Calculated properties

gas-phase conversion of In(CH3O)Cl2 to In(CH3O)2Cl via protonolysis by CH3OH with release of HCl by ωB97X-D3(BJ) -> In-O distance (new bond in the first product) 1.95 Å, In-O Mayer bond order (new bond in the first product) 1.00, Hirshfeld charge on the In in the first product 0.78 e, H-Cl distance (new bond in the second product) 1.28 Å, H-Cl Mayer bond order (new bond in the second product) 0.99